Simulation summary

formula & space group & case & method & remark & result \\
\hline
RuCuZn$_2$ & C2/m, monoclinic & neutral Ru monovacancy (VRu), 36-atom supercell & r2SCAN & - & average outward movement of the atoms coordinating the defect site -0.015 Å; max. displacement of host atoms 0.120 Å \\
Bi$_2$O$_2$Se & I4/mmm, tetragonal & Bi-site Zn (ZnBi), 1 of 10 replaced & PBEsol+D3 & doubtful: a missing or small moment may come from starting with too little spin, or none & total spin magnetic moment of the cell 0.000 Bohr magnetons; max. atomic spin moment m$_s$ 0.000 Bohr magnetons \\
PtNi$_3$GeSi$_3$ & R3, rhombohedral & Pt-site Co (CoPt), 1 of 4 replaced & PBEsol & - & near-Fermi-level density of states (DOS, window half-width ≈ 0.4 eV) 0.391 states/eV per atom \\
NbSi$_4$C$_5$ & I$\bar{4}$m2, tetragonal & C-site N (NC) (site 2 of 3), 1 of 25 replaced & r2SCAN & - & substitutional energy -0.88 eV \\
TiPd$_7$Cu$_4$ (10$\bar{1}$0) & P$\bar{3}$m1, trigonal & thickness t = 11.1 Å & r2SCAN+SOC & doubtful: it includes the strain energy of another functional's geometry & γ$_{surf}$ 1.70 J/m^2 \\
MgY$_2$Ag & P4/mmm, tetragonal & - & PET-OMat-S (machine-learned potential) & - & wavenumber of the lowest-lying optical phonon at the Brillouin zone centre (negative if imaginary) 84.88 cm-1 \\
Nb4AlC3 & P63/mmc & Sn substituting for Al, 25% Sn & r2SCAN & - & near-Fermi-level density of states (DOS, window half-width ≈ 0.4 eV) 0.332 states/eV per atom \\
Y2Mo2Ge2C & C2/m & (100) surface, 13.7 Å film & LDA & - & near-Fermi-level density of states (DOS, window half-width ≈ 0.2 eV) 0.503 states/eV per atom \\
CoSiGe & P4/nmm, tetragonal & - & LAK & - & near-Fermi-level density of states (DOS, window half-width ≈ 0.4 eV) 0.351 states/eV per atom \\
Sc2ZrGa9 & P4/mmm & neutral B interstitial, 48-atom cell, from the pure elements & PBEsol & - & formation enthalpy 1.96 eV \\
B19 WIr (110) & - & thickness t = 10.5 Å & LDA & doubtful: it includes the strain energy of another functional's geometry & γ$_{surf}$ 3.81 J/m^2 \\
CaSn$_2$Br$_6$ & C2/m, monoclinic & - & HSE06 & - & theoretical smallest direct gap 3.117 eV \\
Mn2Pd4SnSb & R-3m & - & LDA & - & near-Fermi-level density of states (DOS, window half-width ≈ 0.4 eV) 0.496 states/eV per atom; degree of spin polarisation around E$_F$ -14.72 %; max. atomic spin moment m$_s$ 4.064 Bohr magnetons \\
AlB2-type TiB$_2$ & P6/mmm, hexagonal & Ti-site Nb (NbTi), 12.5% Nb substitution & LDA & - & near-Fermi-level density of states (DOS, window half-width ≈ 0.4 eV) 0.169 states/eV per atom \\
gray tin (Sn) & - & (311)-oriented surface, H-terminated 5.9 Å slab & SCAN+rVV10 & - & CBM depth below vacuum 3.76 eV \\
Cs$_2$NaCrF$_6$ (110) & Fm$\bar{3}$m, cubic & thickness t = 6.1 Å & LDA+U & - & max. atomic spin moment m$_s$ 2.817 Bohr magnetons \\
Cs2LuAgCl6 & Fm-3m & neutral Cs vacancy, 40-atom cell, from the pure elements & r2SCAN+D3(BJ) & - & formation enthalpy 5.53 eV \\
Pd$_3$Al (101) & I4/mcm, tetragonal & thickness t = 8.9 Å & HSE06 & doubtful: it includes the strain energy of another functional's geometry & γ$_{surf}$ 1.42 J/m^2 \\
NaAgGa$_2$Se$_4$ & I$\bar{4}$, tetragonal & - & SOGGA & - & electron band mass 0.12 m_e \\
LaPtAl (001) & Pnma, orthorhombic & thickness t = 7.8 Å & r2SCAN & - & near-Fermi-level density of states (DOS, window half-width ≈ 0.2 eV) 0.886 states/eV per atom \\
Rb3RhF6 & P-1 & - & LC-ωPBE & - & theoretical largest eigenvalue gap in the neighborhood of the Fermi level 10.87 eV; theoretical HOMO-LUMO gap 10.87 eV \\
Ti$_2$Ir$_3$Sn$_2$ (11$\bar{2}$0) & R3m, rhombohedral & thickness t = 8.8 Å & BEEF-vdW & - & near-Fermi-level density of states (DOS, window half-width ≈ 0.2 eV) 0.545 states/eV per atom \\
NaMgSb & P4/nmm, tetragonal & Mg-site Ca (CaMg), 1 of 16 replaced & HSE06 & - & theoretical largest eigenvalue gap in the neighborhood of the Fermi level 1.595 eV; theoretical HOMO-LUMO gap 1.595 eV \\
Zr$_4$RuRh$_3$ & Amm2, orthorhombic & - & PET-OMAD-S (machine-learned potential) & - & θ$_D$ from the mean sound velocity 312.9 K \\
HfGe (001) & Fm$\bar{3}$m, cubic & thickness t = 16.1 Å & r2SCAN+SOC & - & E$_{vac}$ − E$_F$ 4.42 eV \\
Nb$_5$V (010) & C2/m, monoclinic & thickness t = 20.4 Å & PET-MAD-S 1.6 (machine-learned potential) & - & γ$_{surf}$ 2.13 J/m^2 \\
VMn$_2$Se$_3$ & Pm, monoclinic & neutral interstitial Mn (Mn$_{i}$), 24-atom supercell & rVV10 & doubtful: the moment doesn't fit the electron count, so bands are partly filled on this k-mesh & total spin magnetic moment of the cell 1.834 Bohr magnetons; max. atomic spin moment m$_s$ 3.511 Bohr magnetons \\
NbPt$_2$ (110) & I4/mmm, tetragonal & thickness t = 7.2 Å & PBEsol & - & γ$_{surf}$ 1.90 J/m^2 \\
Mg$_6$S$_5$Se & C2/m, monoclinic & - & HSE06 & - & heat of formation -1.55 eV atom⁻¹ \\
scheelite CaWO$_4$ (101) & - & thickness t = 4.7 Å & HISS & - & ionisation energy 9.01 eV \\
Ga4Al3As7 & P1 & Sn substituting for Al (site 2 of 2), 1 in 6 & r2SCAN & doubtful & substitutional energy 2.09 eV \\
TaSn & P2$_1$3, cubic & - & rMS-RPBEl & doubtful: it includes the strain energy of another functional's geometry & heat of formation 0.01 eV atom⁻¹ \\